First-principles data

Formula & Symmetry & Theory & Remark & Mean altermagnetic splitting in HSE06 [eV] \\
\hline
CsMnI$_3$ & P6$_3$/mmc, #194 & a test of r2SCAN+U+rVV10's magnetic order (no splitting calculated) & - & 0.000 \\
MnFeO3 & Cc & a study of an altermagnet's splitting in HSE06 (with r2SCAN+U's k-mesh correction) & from a coarse k-mesh & 0.062 \\
Li4RhO4 & P42/mcm & a study of an altermagnet's splitting in HSE06 (with r2SCAN's k-mesh correction) & - & 0.036 \\
Cu2O(SO4) & Fddd & a study of an altermagnet's splitting in HSE06 (with r2SCAN's k-mesh correction) & from a coarse k-mesh & 0.082 \\
CaIrO$_4$ & P2$_1$/c, #14 & a test of r2SCAN's magnetic order (no splitting calculated) & - & 0.000 \\
PbCuO2 & Imma & a study of an altermagnet's splitting in HSE06 (with r2SCAN's k-mesh correction) & - & 0.044 \\
LiFeO2 & P43212 & a study of an altermagnet's splitting in HSE06 (with r2SCAN+U's k-mesh correction) & from a coarse k-mesh & 0.030 \\
NaMnMoN$_3$ & Cc, #9 & a study of an altermagnet's splitting in HSE06 (with r2SCAN's k-mesh correction) & - & 0.078 \\
LiFe$_2$OF$_5$ & I4$_1$md, #109 & a test of r2SCAN+U's magnetic order (no splitting calculated) & - & 0.000 \\
Ca$_3$Fe$_2$O$_5$Cl$_2$ & I4/mmm, #139 & a test of r2SCAN+U+rVV10's magnetic order (no splitting calculated) & - & 0.000 \\
Li$_3$CuMn$_2$Te$_4$ & P-42m, #111 & a test of r2SCAN's magnetic order (no splitting calculated) & - & 0.000 \\
Mn$_2$CrCl$_6$ & C2/m, #12 & a test of r2SCAN+U's magnetic order (no splitting calculated) & - & 0.000 \\
tetragonal V$_2$O(PO$_4$) & - & a test of r2SCAN+rVV10's magnetic order (no splitting calculated) & - & 0.000 \\
Ni$_2$MoO$_5$ & I4$_1$/amd, #141 & a study of an altermagnet's splitting in HSE06 (with r2SCAN+U's k-mesh correction) & - & 0.033 \\
KMnHO & I2$_1$2$_1$2$_1$, #24 & a study of an altermagnet's splitting in HSE06 (with r2SCAN+rVV10's k-mesh correction) & - & 0.074 \\
Li2Fe2OSe3 & Pc & a study of an altermagnet's splitting in HSE06 (with r2SCAN's k-mesh correction) & from a coarse k-mesh & 0.053 \\
Ni2PtO4 & Cmmm & a study of an altermagnet's splitting in HSE06 (with r2SCAN+U's k-mesh correction) & from a coarse k-mesh & 0.088 \\
Mn$_2$FeCl$_6$ & Pnnm, #58 & a study of an altermagnet's splitting in HSE06 (with r2SCAN+U+rVV10's k-mesh correction) & from a coarse k-mesh & 0.089 \\
Nd2NiPtO6 & P21/c & a test of r2SCAN+U's magnetic order (no splitting calculated) & - & 0.000 \\
MnTaO$_3$F & P2$_1$, #4 & a test of r2SCAN+U's magnetic order (no splitting calculated) & - & 0.000 \\
CrTcI$_7$ & P4$_2$/m, #84 & a test of r2SCAN+rVV10's magnetic order (no splitting calculated) & - & 0.000 \\
K3ReH6 & Fm-3m & a test of r2SCAN's magnetic order (no splitting calculated) & - & 0.000 \\
Mg$_2$ScCr$_3$O$_8$ & C2, #5 & a test of r2SCAN+U's magnetic order (no splitting calculated) & - & 0.000 \\
szmikite (MnSO$_4$·H$_2$O) & - & a test of r2SCAN+U's magnetic order (no splitting calculated) & - & 0.000 \\
MnTcO$_3$ & R3c, #161 & a study of an altermagnet's splitting in HSE06 (with r2SCAN's k-mesh correction) & from a coarse k-mesh & 0.050 \\
Ni$_3$(OH)$_2$F$_4$ & Pmn2$_1$, #31 & a study of an altermagnet's splitting in HSE06 (with r2SCAN+U's k-mesh correction) & from a coarse k-mesh & 0.018 \\
TiCl$_2$F & P4$_2$/mmc, #131 & a study of an altermagnet's splitting in HSE06 (with r2SCAN+rVV10's k-mesh correction) & - & 0.104 \\
chalcopyrite MnSiP$_2$ & - & a study of an altermagnet's splitting in HSE06 (with r2SCAN+rVV10's k-mesh correction) & from a coarse k-mesh & 0.049 \\
InCrSe$_2$ & P6$_3$/mmc, #194 & a test of r2SCAN's magnetic order (no splitting calculated) & - & 0.000 \\
LuCrF6 & Fm-3m & a test of r2SCAN+U's magnetic order (no splitting calculated) & - & 0.000 \\
Mn$_2$OCl$_2$ & F222, #22 & a test of r2SCAN's magnetic order (no splitting calculated) & - & 0.000 \\
ZnFe2(AsO4)2(OH)2 & P21/c & a test of r2SCAN+U's magnetic order (no splitting calculated) & - & 0.000 \\